Computed values

HfZrTiSe6, sheet, +0.75% biaxial strain in its plane by HSE06 -> calculated direct band gap 1.391 eV